Computed values

Crystal & Symmetry & Case & Functional & Remark & Quadrupolar coupling constant CQ of ¹¹⁵In [MHz] & net unpaired spin inside the atomic Voronoi polyhedron [electrons] \\
\hline
bixbyite diindium trioxide & #206 & Cr_In defect, charge +1, spin 1, on the In site with 6 O at a mean 2.19 Å, about C2 symmetry, nucleus: In with 6 O at 2.12 to 2.32 Å, 3.37 Å from the atom with the most spin, mean of 2 alike & r2SCAN on HSE06 geometries & - & -95.4 & 0.004 \\
InGaZnO4 & P2/m & Sn on Ga's site next to a vacancy of Zn, Ga and Zn ordered in rows, charge 0, spin 1/2, about C1 symmetry, nucleus: In with 6 O at 2.13 to 2.22 Å, 2.22 Å from the atom with the most spin, the lower in isotropic coupling's size of 2 such & r2SCAN on HSE06 geometries & this charge is never the stable one & 181 & -0.006 \\